When one Xe atom in normal-density SiO$_2$ continuous random network generated by bond switching is calculated with PBE0-D3(BJ) on r²SCAN+rVV10 geometries (remark: not checked against measurements; the glass is a bond-switching model), the barrier to permeation (highest point of the easiest path through the glass, relative to the free gas, median over 5 cells) is 2.44 eV and the barrier to diffusion (highest point of the easiest path through the glass, relative to the lowest site, median over 5 cells) is 2.66 eV.